HSE06 hybrid DFT gives Bi substituting for S (site 3 of 3) in CdS (R3m) (1 in 12) (remark: doubtful: it includes the strain energy of another functional's geometry) a substitution energy of 3.2 eV.

DFT (PBEsol) gives RuCo6Rh2 (#71) a mean bond length at the Co site for 12-fold coordination of 2.506 Å.

GW (G₀W₀@r²SCAN) predicts that Cs2NaLi3As2 (#6) has a theoretical largest eigenvalue gap in the neighborhood of the Fermi level of 1.213 eV and a theoretical ε(lowest unoccupied) − ε(highest occupied) of 1.213 eV.

DFT-LDA predicts that a free-standing 2D crystal of SiSb2Te4 (#166) (2-layer slab) has an electron band mass of 0.07 m0.

DFT (PBEsol) gives the (110) surface of Mn2As2O7 (C2/m) (5.2 Å film) (remark: not the ground state) an E_vac − E_CBM of 4.7 eV.

r2SCAN meta-GGA gives a (1 0 0)-oriented surface of GaAlNAs (#31) (6.9 Å thin film) a theoretical direct gap Eg,dir of 1.899 eV.

HSE06 hybrid DFT gives Sn substituting for Sb in a sheet of Bi2Sb2Ga2Te9 (1 in 4) a substitution energy of 0.1 eV.

BEEF-vdW gives a neutral Ta vacancy in TaNbW2C3 (R3m) (28-atom cell, from the pure elements) (remark: doubtful: it includes the strain energy of another functional's geometry) an energy of formation of 2.6 eV.

r2SCAN meta-GGA gives Hg2Mg3Se3Te2 (#8) an optical absorption threshold at 10 per micron of 2.249 eV, a spectral reflectance at 589 nm of 24.47 %, a refractive index n (λ = 589 nm) of 2.888, a k (589 nm) of 0.423, a refractive index n (λ = 193 nm) of 2.101 and a k (193 nm) of 1.710.

r²SCAN+D3(BJ) gives ZrSnS3Te (Cm) a cell volume per atom of 25 Å³/atom.

v2-sregTM gives zinc aluminate (ZnAl2O4) (#63) a hole conductivity effective mass (directional harmonic mean) of 1.460 m0.

OFR2 predicts that a cobalt substitutional on sulfur (CoS) (site 3 of 8) in AsS2 (#4) (1/16 substitution) (remark: doubtful: it includes the strain energy of another functional's geometry) has a substitution energy of 1.4 eV.

r2SCAN meta-GGA gives La substituting for Sr in SrCuBi (P4/nmm) (1 in 8) a substitution energy of -0.1 eV.

N12 gives F substituting for O (site 2 of 2) in ZnCr2SnO6 (R3) (1 in 24) (remark: doubtful: it includes the strain energy of another functional's geometry) a substitution energy of 0.6 eV.

OFR2 gives a rhodium substitutional on niobium (RhNb) in L10 NbIr (Rh doping level: 25%) an electronic density of states near the Fermi level (within about 0.4 eV) of 0.570 states/eV per atom.

DD-RSH-CAM predicts that the neutral krypton interstitial (Kr_{i}) in anticotunnite cesium sulfide (supercell size: 48 atoms) has a theoretical largest eigenvalue gap in the neighborhood of the Fermi level of 4.148 eV and a theoretical ε(lowest unoccupied) − ε(highest occupied) of 4.148 eV.

PET-OMAD-S (machine-learned potential) gives Sn2Ge7Si3 (#8) an isotropic shear modulus μ (Hill approximation) of 34.18 GPa, a VRH Young's modulus of 86.81 GPa, a ν_VRH of 0.270 and an empirical Vickers hardness estimate of 5.161 GPa.

r2SCAN meta-GGA gives a germanium substitutional on aluminum (GeAl) in NbCo3Ni3Al (#38) (1/4 substitution) an electronic density of states near the Fermi level (within about 0.4 eV) of 0.707 states/eV per atom, a spin polarization P close to the Fermi level of -42.07 %, a total spin moment per cell of 15.37 μ_B and a maximum spin magnetic moment on a single atom of 1.446 μ_B.

DFT-LDA predicts that a (1 0 1)-oriented surface of YRuSb2 (#129) (11.8 Å thin film) (remark: doubtful: it includes the strain energy of another functional's geometry) has a surface formation energy of 1.2 J m⁻².

DFT (PBEsol) gives Rb4CuSi2O7 (P-1) a maximum spin magnetic moment on a single atom of 0.548 μ_B.

HSE06+D3 predicts that a sheet of MgSn2O3 (Pmmn) (2 layers) has a theoretical direct gap Eg,dir of 2.563 eV.

DFT (PBEsol) predicts that a neutral missing manganese atom (VMn) (site 1 of 2) in Mn2Fe9Co5 (#123) (vs. pure elements, 32 atoms/cell) has an energy of formation of 1.6 eV.

HSE06 hybrid DFT gives Ti substituting for Hf (site 2 of 2) in Hf2Pt3Ni3 (P63/mmc) (1 in 12) an electronic density of states near the Fermi level (within about 0.4 eV) of 0.123 states/eV per atom.

v2-sregTM predicts that La2CuSi2 (#12) has an electronic density of states near the Fermi level (within about 0.4 eV) of 0.619 states/eV per atom.

r2SCAN meta-GGA gives a neutral lanthanum interstitial (La_{i}) in Na2LaYSe4 (#10) (vs. pure elements, 32 atoms/cell) an energy of formation of 0.6 eV.

HSE06 hybrid DFT predicts that HfZr2N (C2/m) has an electronic density of states near the Fermi level (within about 0.4 eV) of 0.376 states/eV per atom.

r2SCAN meta-GGA predicts that a (1 0 0)-oriented surface of copper germanium sulfide (Cu2GeS3) (#44) (3.7 Å thin film) has a mean NN distance of 2.178 Å, a separation of the film's two opposite outermost atomic planes of 2.380 Å and a shortest interatomic distance of 2.151 Å.

DFT (PBEsol) predicts that a (0 1 0)-oriented surface of Ni7Al3 (#12) (7.3 Å thin film) has a surface formation energy of 2.5 J m⁻².

WC gives a (1 1 0)-oriented surface of MoIr2Al (#123) (4.0 Å thin film) a theoretical VBM–CBM gap of 0.0 eV.

SOGGA gives a (1 0 0)-oriented surface of SrCu2Si2 (#139) (6.2 Å thin film) a theoretical VBM–CBM gap of 0.0 eV.

DFT (PBEsol) predicts that the (010) surface of La6NO5 (C2/m) (10.9 Å film) has a work function φ of 2.5 eV.

r2SCAN meta-GGA predicts that a (1 0 0)-oriented surface of Fe6Ga2Al (#12) (3.9 Å thin film) has a maximum spin magnetic moment on a single atom of 3.204 μ_B.